## cubic BiAuTe (P213)
r²SCAN+D3(BJ)-ATM+SOC results
remark: doubtful: it includes the strain energy of another functional's geometry
enthalpy of formation: -0.1 eV per atom

## MoWCo4Ni2 (Cmmm)
rev-vdW-DF2 results
enthalpy of formation: -0.1 eV per atom

## tetragonal In4B4P2SbAs5 (I-42m)
DFT-PBEsol results
enthalpy of formation: 0.2 eV per atom

## BaTaNO2 (Imma)
DFT-r2SCAN results
enthalpy of formation: -2.7 eV per atom